First-principles data

formula  space group  system  method  result
Mo-Co compound MoCo2  Cmcm, No. 63  (001) face, 4.1 Å film  PBEsol+SOC  density of electronic states g(E) within roughly 0.2 eV on either side of the Fermi level 1.276 states/eV per atom; max. atomic spin moment m_s 0.851 μ_B; maximum on-site orbital magnetic moment (absolute value) 0.047 μ_B
Mg3TiRh4  R-3m  (11-20) surface, 4.3 Å film  HSE06  density of electronic states g(E) within roughly 0.2 eV on either side of the Fermi level 0.388 states/eV per atom